Computed values

3C-silicon carbide (F-43m), P_{Si}–V_{Si} center, 3C polytype, charge -1, Cs symmetry, local vibrational mode: the 3rd highest of 3, mostly of atoms other than the defect's P, in a phonon gap by DFT (r2SCAN) (remark: its lab check passed, but had no case like this) -> harmonic wavenumber shift on replacing ¹²C with ¹³C at a neighboring site 1.85 Å from the defect P atom -17.6 cm-1
Si0.5Ge0.5(100) (2×1), H-capped on every dimer atom, with 6.5 nm⁻² of extra O added, recoil ejection of O from the surface, outward normal impulse on the oxygen atom, bound to the surface via 2 silicon neighbors and recessed 1.21 Å from the highest atom, recoil energy 12.02 eV, one trajectory in a 1.22 nm² cell at 0 K by r2SCAN molecular dynamics -> rise in potential energy 71.88 fs into the simulation 9.21 eV, rise in potential energy 99.82 fs into the simulation 9.98 eV
amorphous Ga-Zn-O with Ga:Zn = 2:1, Zn atom (bonded to 4 O; 2.39 Å from the defect) at an O vacancy holding one H (charge +1; as H on metal; the missing O was bonded to 2 Ga and 2 Zn; nearest metals Zn at 1.9 Å, Ga at 1.9 Å, Zn at 2.4 Å, Ga at 2.4 Å and Zn at 3.4 Å) by DFT (r2SCAN) (remark: such values missed their lab check; a learned potential made the glass) -> ⁶⁷Zn quadrupolar coupling constant C_Q -23.0 MHz, electric field gradient asymmetry parameter 0.80
Al(CH3)2Cl* → Al(CH3)Cl* + CH3* on Br-precovered, Al-terminated Al3Ta(110) (7.2 Br/nm²), surface cell area 1.4 nm² by harmonic transition-state theory on optB88-vdW//rev-vdW-DF2 (remark: the same calculation in rev-vdW-DF2 missed its lab check on clean surfaces' barriers; the barrier may be far too high, as the path may not begin at the reactant's lowest pose; the surface itself rearranges; counts from the reactant's rearranged layer; the top may be too high, as its layer is in a higher form than the reactant's; may include a further rebuilding of the surface; may be too fast, as any rise to the separated fragments isn't counted) -> log10 of the probability of reaction per impinging gas molecule at 300 °C, provided the layer does not block it -11.7
non-crystalline In–Ga–Zn oxide with [In]:[Ga]:[Zn] = 1:4:1, Ga atom (bonded to 4 O; to 5 O without the defect; 3.70 Å from the defect) at an O vacancy holding one H (charge -1; as H on metal; the missing O was bonded to 3 Ga; nearest metals Ga at 1.5 Å, Ga at 2.1 Å, Ga at 2.4 Å, Ga at 3.7 Å and Ga at 3.8 Å) by DFT (r2SCAN) (remark: such values missed their lab check; a learned potential made the glass; metals trap two of the electrons, and in HSE06 such forms are almost never as stable as charge +1; the sign means little, as η is near 1) -> C_Q(⁷¹Ga) 18.6 MHz, electric field gradient asymmetry parameter 0.98
vacancy-compensated Tb-doped HfO2 (monoclinic, P21/c) with 6.25% Tb on cation sites and 1.56% vacancies on O sites, 0 GPa, Hf30Tb2O63 quasirandom supercell, single configuration by DFT (PBEsol) -> mean static dielectric constant at fixed strain 18.0, smallest eigenvalue of the static εr tensor at zero strain change 15.2, intermediate principal clamped static permittivity ε^S 18.5, maximum principal value of the clamped static dielectric tensor (constant strain) 20.3
amorphous In-Ga-Zn oxide (In:Ga:Zn = 1:2:1), O atom (bonded to 3 Ga at 1.85 to 1.92 Å), defect-free, quenched sample 7 by LAK on r2SCAN geometries (remark: such values missed their lab check; a learned potential made the glass) -> C_Q(¹⁷O) 4.49 MHz
reaction Al(N(CH3)2)(acac)* → Al(acac)* + N(CH3)2* on Al/Cu-terminated η2-CuAl(001) (axes b < c < a), acac: acetylacetonate by optB88-vdW//rev-vdW-DF2 (remark: this method puts whole depositions too far uphill) -> reaction energy with each species adsorbed separately 0.48 eV
amorphous Ga-Zn-O with Ga:Zn = 1:5, O atom (bonded to 1 Ga and 2 Zn; 2.72 Å from the defect) at an O vacancy holding one H (charge -1; as H on metal; the missing O was bonded to 2 Ga and 1 Zn; nearest metals Ga at 1.4 Å, Ga at 1.6 Å, Zn at 1.7 Å, Zn at 3.2 Å and Zn at 3.3 Å) by DFT (r2SCAN) (remark: not checked against measurements; a learned potential made the glass; it may ionize in a larger cell; metals trap two of the electrons, and in HSE06 such forms are almost never as stable as charge +1; without the cell's charged background, about 0.2 eV higher per unit of positive charge; with the core hole its sign may differ) -> initial-state O 1s binding energy relative to the average for oxygen in the defect-free film -0.39 eV, O 1s binding energy shift in the initial-state approximation, relative to the same atom without the defect -0.18 eV
a shorted capacitor of wurtzite Al0.67Sc0.33N (0001) on Pt(111) and under Hf-ended HfN(111), 8 cation planes thick, ordered alloy with zigzag chains of the rarer cation, fcc Pt and rock-salt HfN strained to fit the film, abrupt single-domain model, at the bottom electrode by PBEsol on r2SCAN+rVV10 geometries (remark: the same calculation in r2SCAN+rVV10 missed its lab check; a band edge may be pinned at the Fermi level; includes any change in the interface's bonding) -> n-type Schottky barrier for P away from the electrode relative to P toward it -0.57 eV
nitrogen vacancy near the Al2SiO5/GaN(0001) interface, 6.2 Å into the GaN from interface 2, the N face, (000-1), of GaN against Al2SiO5, at a site bonded to 4 Ga, Fermi level at the VBM of GaN, against N2 molecules by HISS (remark: one site in one model; not checked against measurements) -> formation energy, charge state +3 -0.50 eV, formation energy, charge state +2 0.38 eV, formation energy, charge state +1 1.13 eV, formation energy, charge state 0 4.61 eV, formation energy, charge state -1 8.16 eV
iPrOH adsorbed on bare rutile TiO2(110), not dissociated, surface concentration 0.87E14 cm-2 by HSE06-D3//r2SCAN+rVV10 (remark: depends on the slab's thickness) -> adsorption energy (negative if bound) -1.52 eV
CH2CCH2 on Si-terminated NiSi2(111) with 2.6 preadsorbed Si atoms per nm², surface cell area 1.15 nm² by rev-vdW-DF2 (remark: the surface itself rearranges) -> net charge of the adsorbed species by Bader analysis -1.22 e, work function change upon adsorption, ΔΦ -0.37 eV, upper end of the adsorbate's harmonic vibrational spectrum 3107 cm-1
clean, distorted cubic TaN(100) surface, surface Ta atom (bonded to 5 N, and to O of the adsorbate; 0.4 Å below the adsorbate-free surface's top heavy atom) beside intact adsorbed acetone, surface concentration Γ = 0.65 nm⁻² by PBEsol ΔSCF on r2SCAN+rVV10 geometries (remark: its lab check passed, but had no case like this; the thin slab distorts; the surface is metastable, as it has a lower form; the slab is probably too thin, so it may be 0.4 eV off; its calibration, in a metal, may not carry over) -> BE(Ta 4f7/2) relative to the Fermi edge with single-line experimental calibration 23.98 eV
CCHCHCCCHCHC_ads on platinum (111) by rev-vdW-DF2 (remark: this method missed its lab check) -> formation energy ΔEf with respect to gaseous CH4 and H2 8.86 eV
CH3CH2CH2C* → CH3CH2CHC* + H* on the Ni/Si-terminated NiSi(010) surface (lattice parameters b < a < c) by harmonic transition-state theory on RPBE//rev-vdW-DF2 -> log10 k_fwd (s⁻¹) at 200 °C 6.7, log10 k_fwd (s⁻¹) at 300 °C 7.7, log10 k_fwd (s⁻¹) at 400 °C 8.5, log₁₀(k_−1/s⁻¹), reverse step, per site with θ = 1 for each reacting adsorbate, T = 300 °C 6.5
Si diffusion along the Σ5 (001) twist grain boundary in fcc Rh by RPBE (remark: the same calculation in r2SCAN missed its lab check) -> relative energy of substitutional Si, referenced to the most stable Si state there 0.00 eV, relative energy of the substitutional Si–vacancy pair on Rh sites, referenced to the most stable Si state there 1.01 eV, interstitial or interstitialcy Si defect energy, with the most stable Si state there as zero 0.38 eV
α-cristobalite SiO2(101) slab bearing 4.9 single silanols (≡Si-OH) per square nanometer of surface, gain peak (mostly the O-H stretch of weakly hydrogen-bonded OH bonded to Si; the higher in wavenumber of 2 such) in the infrared difference spectrum (after less before, reacting groups only, field normal to the surface, 20 cm-1 line width) of the step O-H* + RuCpEt(CO)2 → O-Ru(C5H5)(CO)2* + C2H6, cell area 1.6 nm² by r2SCAN+rVV10 (remark: not checked against measurements; the product may have lower forms) -> integrated absorption intensity A gained per cell, as for one IR line of equal height 57 km/mol
amorphous InGaZnO4, In atom (neighbours O at 2.10, 2.16, 2.21 and 2.24 Å; H at 2.16 Å; nearest metal Zn at 2.79 Å; 1.94 Å from the defect) with the most spin in its sphere at an O vacancy holding one H (charge 0; as H on metal; the missing O was bonded to 3 In and 1 Zn; nearest metals Zn at 1.8 Å, In at 1.9 Å, In at 2.3 Å, In at 2.3 Å and Ga at 3.5 Å) by HSE06 on r2SCAN geometries (remark: a learned potential made the glass; it may ionize in a larger cell; this form is never the stable one in HSE06) -> s-projected atomic spin population (PAW sphere) 0.157 electrons, p-orbital spin population in the atom's PAW sphere 0.073 electrons, on-site d spin population (PAW sphere) 0.007 electrons
a 6-atom Sb cluster on monolayer MoTe2, unreacted with the surface by rev-vdW-DF2 (remark: the same calculation in r2SCAN+rVV10 missed its lab check; the flat form isn't level) -> ΔE(upright or heaped − flat-lying) -1.57 eV
monoclinic P21/c Hf0.5Zr0.5O2 co-doped with Si (3.12%) and Ce (3.12%) on the cation sublattice, 0 GPa, Hf15Zr15SiCeO64 quasirandom supercell, single configuration by HSE06 on r2SCAN+rVV10 geometries (remark: not checked against measurements) -> calculated bandgap energy (counting any defect levels) 4.10 eV
amorphous In-Ga-O with In:Ga = 1:5, Ga atom (bonded to 5 O; 3.69 Å from the defect) at an O vacancy (charge +2; the missing O was bonded to 3 Ga; nearest metals Ga at 1.8 Å, Ga at 1.9 Å, Ga at 3.3 Å, Ga at 3.5 Å and Ga at 3.6 Å) by HSE06 on r2SCAN geometries (remark: such values missed their lab check; a learned potential made the glass; includes a lasting rearrangement of the glass) -> C_Q(⁷¹Ga) 22.2 MHz
B4C (boron carbide) (Cm), Cl_{C}, site 2a, first coordination shell 4 × B, average site–B distance 1.56 Å by DD-RSH-CAM -> emission FWHM at 300 K for electron capture in charge state +3 0.31 eV
Cl diffusion along the coherent interface of Rh(111) with Ru(0001), domain matching at 1:1 surface unit cells, 0° twist, Ru carrying strains of -0.6% and -0.6% by RPBE (remark: the same calculation in r2SCAN missed its lab check; an idealized interface) -> migration barrier of the Cl_Rh–V_Rh complex in the [-101] direction 2.08 eV, migration barrier of the Cl_Rh–V_Rh complex in the [1-21] direction 2.08 eV, Em(Cl_i) along [-101], interstitial or interstitialcy 1.13 eV, Em(Cl_i) along [1-21], interstitial or interstitialcy 1.13 eV